{"compound": "RuAlCo", "space_group": "Pmm2", "method": "PET-OMat-S (machine-learned potential)", "remark": "not the ground state; without LO-TO splitting", "top zone-centre optical mode [cm⁻¹]": 373}
{"compound": "Ni₃Se", "space_group": "Cmcm", "method": "vdW-DF2", "remark": "doubtful: it includes the strain energy of another functional's geometry", "formation energy [eV per atom]": 0.4}
{"compound": "Hf₂Zn₃Si", "space_group": "Fmmm", "method": "DFT (r2SCAN)", "calculated density [g/cm^3]": 10.01, "average distance from each atom to its closest neighbor [angstrom]": 2.568, "a [angstrom]": 6.376, "lattice constant b [angstrom]": 8.362, "cell parameter along the c axis [angstrom]": 14.47, "mean distance between the hafnium site and the 14 closest atoms [angstrom]": 2.934}
{"compound": "Co₂AsO₆", "space_group": "P3̄1m", "method": "DFT (r2SCAN)", "formation energy [eV per atom]": -1.1}
{"compound": "chromic oxide", "space_group": "Immm", "system": "spins parallel", "method": "DFT-PBEsol", "a [angstrom]": 2.893, "lattice constant b [angstrom]": 3.872, "cell parameter along the c axis [angstrom]": 9.073, "calculated density [g/cm^3]": 4.966, "average distance from each atom to its closest neighbor [angstrom]": 1.968, "lab value": "Cr2O3 (corundum, R-3c): density = 5.21 g/cm³"}
{"compound": "Zr₃NbMg₂C₂", "space_group": "P3m1", "system": "P3m1 order with 17% unlike pairs", "method": "DFT (r2SCAN)", "a [angstrom]": 3.292, "cell parameter along the c axis [angstrom]": 15.61, "calculated density [g/cm^3]": 4.979, "average distance from each atom to its closest neighbor [angstrom]": 2.498}
{"compound": "Hg₂Mg₃Se₃Te₂", "space_group": "Cm", "method": "hybrid DFT (HSE06)", "calculated density [g/cm^3]": 5.327, "average distance from each atom to its closest neighbor [angstrom]": 2.640, "a [angstrom]": 14.66, "lattice constant b [angstrom]": 4.420, "cell parameter along the c axis [angstrom]": 10.73, "lattice angle β of the conventional cell [deg]": 120.0}
{"compound": "LuHOSe", "space_group": "P2₁/m", "method": "DFT-PBEsol", "G_Hill [GPa]": 28.88, "polycrystalline Young's modulus (Hill) [GPa]": 76.28, "Poisson's ratio (Voigt–Reuss–Hill average)": 0.321, "longitudinal wave speed cL in a polycrystal [km/s]": 3.880, "polycrystalline transverse sound velocity [km/s]": 1.993}